First-principles data

| Compound | Symmetry | Method | Result |
|---|---|---|---|
| Ni15O16 | Cmmm | r²SCAN+U | density 6.52 g/cm³; states at Fermi level 0.18 per eV per atom |
| CsYCdS3 | R3m | r2SCAN | density 4.26 g/cm³; energy above competing phases 18 meV/atom |
| F4NaNi | P312 | r²SCAN+U | density 3.50 g/cm³ |
| O4SbY | P2/c | PBEsol | density 6.10 g/cm³ |
| Ga2Mn4SnZr | I4/mmm | r²SCAN+rVV10 | density 7.34 g/cm³; cohesive energy 3.80 eV/atom; states at Fermi level 0.46 per eV per atom |
| F4Mn2OSn | Imm2 | r2SCAN | density 4.70 g/cm³; energy above competing phases 108 meV/atom; cohesive energy 4.42 eV/atom |
| B4LaPt4 | P42/n | r2SCAN | density 12.82 g/cm³; cohesive energy 6.27 eV/atom; states at Fermi level 0.26 per eV per atom |
| BaP4Rh2 | I4/mmm | r2SCAN | density 5.85 g/cm³; energy above competing phases 52 meV/atom; cohesive energy 4.66 eV/atom; states at Fermi level 0.45 per eV per atom |